With r²SCAN on r²SCAN+rVV10 geometries, we obtain for an I atom (bonded to Ta; I-Ta 2.65 Å; one of 3 alike) of gaseous tantalum pentaiodide (TaI5) (isolated molecule) a Bader charge on I in the ground state of -0.34 e and a Bader charge of I with the core hole (hole charge included) of 0.17 e.

Calculations on an I atom (in HfI3; bonded to Hf; one of 3 alike) of reacted HfI4 (split into HfI3 (on F) and I (on Hf)) on fluorinated m-HfO2(-111) at a coverage of 18.3 F atoms nm⁻² (coverage 0.76 per nm²) with r²SCAN on r²SCAN+rVV10 geometries (remark: the surface is metastable, as it has a lower form; other products may be lower) yield a Bader charge on I in the ground state of -0.48 e, a Bader charge of I with the core hole (hole charge included) of 0.16 e, a gain in QTAIM electron population of the adsorbate due to the core hole (exaggerates the charge transfer) of 0.15 and a range of initial-state I 3d5/2 core-level shifts among like atoms (max − min) of 0.05 eV.

With r²SCAN on r²SCAN+rVV10 geometries, we obtain for an I atom (bonded to Si of the surface) of reacted HI (split into I (on Si) and H (on Si)) on bare Si(100), with buckled dimers (p(2×2)) (coverage 0.85 per nm²) (remark: other products may be lower) a Bader charge on I in the ground state of -0.54 e, a Bader charge of I with the core hole (hole charge included) of 0.09 e and a gain in QTAIM electron population of the adsorbate due to the core hole (exaggerates the charge transfer) of 0.38.

Calculations on an I atom (bonded to Si; accepting an H bond from O) of intact adsorbed SiH2I2 on amorphous Al2O3 with 7.2 OH groups/nm² (coverage 0.90 per nm²) with r²SCAN on r²SCAN+rVV10 geometries (remark: one small patch, and a learned potential made the glass; the surface is metastable, as it has a lower form; partly dissociated, with a bond stretched by over 18%; a bond of the surface opens) yield a Bader charge on I in the ground state of -0.55 e, a Bader charge of I with the core hole (hole charge included) of 0.12 e and a gain in QTAIM electron population of the adsorbate due to the core hole (exaggerates the charge transfer) of 0.13.

With DFT-r2SCAN, we obtain for interstitial I (I_i) diffusion in tungsten (Im-3m, No. 229) (at the highest saddle for diffusion in three dimensions, I next to 8 W, host W displaced off the lattice sites) a q_Bader(I) of -0.55 e and a V_Bader(I) of 17.5 Å³.

With DFT-r2SCAN, we obtain for interstitial I (I_i) diffusion in copper dialuminide (I4/mcm, No. 140) (on the way I takes a site of Al and pushes that atom out, at the highest saddle for diffusion in three dimensions, I next to 4 Cu and 5 Al, host Al displaced off the lattice sites) a q_Bader(I) of -0.80 e and a V_Bader(I) of 27.4 Å³.

Calculations on an I atom (in I3Si; bonded to Si; one of 3 alike) of reacted SiI4 (split into I3Si (on Ru) and I (on Ru)) on H/Ru(0001) (1 ML, fcc hollow) (coverage 0.99 per nm²) with r²SCAN on r²SCAN+rVV10 geometries (remark: other products may be lower) yield a Bader charge on I in the ground state of -0.46 e, a Bader charge of I with the core hole (hole charge included) of 0.04 e and a gain in QTAIM electron population of the adsorbate due to the core hole (exaggerates the charge transfer) of 0.72.

Calculations on an I atom (in I2Ti; bonded to Ti, and to Ir of the surface; one of 2 alike) of reacted TiI4 (split into I2Ti (on Ir) and 2 × I (on Ir)) on clean Ir(111) (coverage 0.98 per nm²) with r²SCAN on r²SCAN+rVV10 geometries (remark: other products may be lower) yield a Bader charge on I in the ground state of -0.38 e, a Bader charge of I with the core hole (hole charge included) of 0.02 e and a gain in QTAIM electron population of the adsorbate due to the core hole (exaggerates the charge transfer) of 0.77.

With r²SCAN on r²SCAN+rVV10 geometries, we obtain for an I atom (bonded to 2 Ni of the surface; one of 2 alike) of intact adsorbed SiH2I2 on clean (110)-oriented NiAl surface (coverage 1.08 per nm²) (remark: partly dissociated, with a bond stretched by over 18%) a Bader charge on I in the ground state of -0.38 e, a Bader charge of I with the core hole (hole charge included) of -0.04 e and a gain in QTAIM electron population of the adsorbate due to the core hole (exaggerates the charge transfer) of 0.71.

With r²SCAN on r²SCAN+rVV10 geometries, we obtain for an I atom (bonded to Zr, and to 3 Cu of the surface; one of 2 alike) of intact adsorbed ZrI4 on clean Cu(111) (coverage 1.14 per nm²) a Bader charge on I in the ground state of -0.45 e, a Bader charge of I with the core hole (hole charge included) of -0.02 e and a gain in QTAIM electron population of the adsorbate due to the core hole (exaggerates the charge transfer) of 0.73.

Calculations on an I atom (bonded to H) of gaseous hydrogen iodide (HI) (isolated molecule) with r²SCAN on r²SCAN+rVV10 geometries yield a Bader charge on I in the ground state of 0.04 e and a Bader charge of I with the core hole (hole charge included) of 0.66 e.

Calculations on an I atom (bonded to C, and to 3 Mo of the surface) of intact adsorbed EtI on clean Mo(110) (coverage 0.89 per nm²) with r²SCAN on r²SCAN+rVV10 geometries (remark: at best metastable, as a reacted form is lower) yield a Bader charge on I in the ground state of -0.14 e, a Bader charge of I with the core hole (hole charge included) of 0.05 e and a gain in QTAIM electron population of the adsorbate due to the core hole (exaggerates the charge transfer) of 0.82.

Calculations on an I atom (bonded to 3 Rh of the surface; one of 2 alike) of reacted SiH2I2 (split into SiH (on Rh), H (on Rh) and 2 × I (on Rh)) on clean Rh(111) (coverage 1.01 per nm²) with r²SCAN on r²SCAN+rVV10 geometries (remark: other products may be lower) yield a Bader charge on I in the ground state of -0.07 e, a Bader charge of I with the core hole (hole charge included) of 0.11 e and a gain in QTAIM electron population of the adsorbate due to the core hole (exaggerates the charge transfer) of 0.87.

With r²SCAN on r²SCAN+rVV10 geometries, we obtain for an I atom (bonded to Si of the surface) of reacted HI (split into I (on Si) and H (on Si)) on NiSi(010) (clean surface, Pnma indexing, b = shortest axis) (coverage 0.89 per nm²) (remark: the thin slab distorts; the surface is metastable, as it has a lower form; other products may be lower) a Bader charge on I in the ground state of -0.52 e, a Bader charge of I with the core hole (hole charge included) of 0.00 e and a gain in QTAIM electron population of the adsorbate due to the core hole (exaggerates the charge transfer) of 0.48.

Calculations on an I atom (bonded to 2 Zr of the surface) of reacted SiH2I2 (split into SiH2 (on O and Zr), I (on Zr) and I (with no bond to the surface)) on hydroxylated monoclinic ZrO2(-111), with 4.5 bridging OH per nm² (coverage 0.75 per nm²) with r²SCAN on r²SCAN+rVV10 geometries (remark: other products may be lower) yield a Bader charge on I in the ground state of -0.63 e, a Bader charge of I with the core hole (hole charge included) of 0.06 e and a gain in QTAIM electron population of the adsorbate due to the core hole (exaggerates the charge transfer) of 0.26.

With r²SCAN on r²SCAN+rVV10 geometries, we obtain for an I atom (bonded to Si) of intact adsorbed SiH2I2 on amorphous Si3N4 with 4.3 NH2 and 4.3 NH per nm² (coverage 0.86 per nm²) (remark: one small patch, and a learned potential made the glass; the surface is metastable, as it has a lower form; partly dissociated, with a bond stretched by over 18%) a Bader charge on I in the ground state of -0.58 e, a Bader charge of I with the core hole (hole charge included) of 0.11 e and a gain in QTAIM electron population of the adsorbate due to the core hole (exaggerates the charge transfer) of 0.15.

With r²SCAN on r²SCAN+rVV10 geometries, we obtain for an I atom (bonded to Sn; one of 4 alike) of gaseous tin tetraiodide (SnI4) (isolated molecule) a Bader charge on I in the ground state of -0.32 e and a Bader charge of I with the core hole (hole charge included) of 0.23 e.

Calculations on an I atom (bonded to In; one of 3 alike) of gaseous indium triiodide (InI3) (isolated molecule) with r²SCAN on r²SCAN+rVV10 geometries yield a Bader charge on I in the ground state of -0.36 e and a Bader charge of I with the core hole (hole charge included) of 0.23 e.

With r²SCAN on r²SCAN+rVV10 geometries, we obtain for an I atom (bonded to Ti; one of 4 alike) of intact adsorbed TiI4 on hydroxylated α-cristobalite SiO2(101) (single silanols, 4.9 OH/nm²) (coverage 0.61 per nm²) a Bader charge on I in the ground state of -0.39 e, a Bader charge of I with the core hole (hole charge included) of 0.15 e, a gain in QTAIM electron population of the adsorbate due to the core hole (exaggerates the charge transfer) of 0.08 and a range of initial-state I 3d5/2 core-level shifts among like atoms (max − min) of 0.17 eV.

Calculations on an I atom (bonded to Ti, and to 2 Ru of the surface; one of 3 alike) of intact adsorbed TiI4 on clean (110)-oriented RuAl surface (coverage 1.00 per nm²) with r²SCAN on r²SCAN+rVV10 geometries (remark: partly dissociated, with a bond stretched by over 18%; at best metastable, as a reacted form is lower) yield a Bader charge on I in the ground state of -0.38 e, a Bader charge of I with the core hole (hole charge included) of -0.04 e, a gain in QTAIM electron population of the adsorbate due to the core hole (exaggerates the charge transfer) of 0.80 and a range of initial-state I 3d5/2 core-level shifts among like atoms (max − min) of 0.12 eV.

With r²SCAN on r²SCAN+rVV10 geometries, we obtain for an I atom (bonded to Co and Si of the surface; one of 2 alike) of reacted SiH2I2 (split into SiH2 (on Co and Si) and 2 × I (on Co and Si)) on CoSi2(111) (bare, Si-Co-Si termination) (coverage 0.91 per nm²) (remark: other products may be lower) a Bader charge on I in the ground state of -0.27 e, a Bader charge of I with the core hole (hole charge included) of 0.06 e and a gain in QTAIM electron population of the adsorbate due to the core hole (exaggerates the charge transfer) of 0.75.

Calculations on an I atom (bonded to C) of gaseous iodomethane (CH3I) (isolated molecule) with r²SCAN on r²SCAN+rVV10 geometries yield a Bader charge on I in the ground state of -0.01 e and a Bader charge of I with the core hole (hole charge included) of 0.57 e.

With DFT-r2SCAN, we obtain for interstitial I (I_i) diffusion in titanium nitride (Fm-3m, No. 225) (at rest I takes a site of N and pushes that atom out, at the highest saddle for diffusion in three dimensions, I next to 3 N and 3 Ti, host N/Ti displaced off the lattice sites) a q_Bader(I) of 0.27 e and a V_Bader(I) of 17.0 Å³.

With r²SCAN on r²SCAN+rVV10 geometries, we obtain for an I atom (bonded to Si; one of 2 alike) of gaseous diiodosilane (SiH2I2) (isolated molecule) a Bader charge on I in the ground state of -0.56 e and a Bader charge of I with the core hole (hole charge included) of 0.14 e.